Computed values

At the HSEsol level, the (11-20) surface plane of InGa4N2As3 (space group R3m) (5.6 Å thick film) (remark: doubtful: the cell's symmetry or starting geometry may have kept it from a lower structure) shows a calculated direct gap Eg,dir of 1.247 eV.
At the HSE06 level, the (010) surface of Ca2ZrO4 (space group Pbam) (4.9 Å film) shows a calculated direct gap Eg,dir of 4.664 eV.
According to HSE06, the (100) surface plane of HgZn2SSe2 (space group I-4m2) (4.0 Å thick film) has a calculated direct gap Eg,dir of 2.531 eV.
At the HSE12 level, BaZnO2 (space group Pna2_1) shows a calculated direct gap Eg,dir of 4.264 eV.
According to HSE06, a nanosheet of CdSn2S3 (space group Imm2) (number of layers: 2) has a calculated direct gap Eg,dir of 1.328 eV.
At the HLE16 level, ordered SnS0.5Se1.5 (space group Cm) shows a calculated direct gap Eg,dir of 1.452 eV.
At the HSE06 level, CsAuSe3 (space group C2/c) shows a calculated direct gap Eg,dir of 2.332 eV.
At the r²SCAN+rVV10 level, a nanosheet of Ge2Bi2S5 (space group P-3m1) (number of layers: 2) shows a calculated direct gap Eg,dir of 0.855 eV.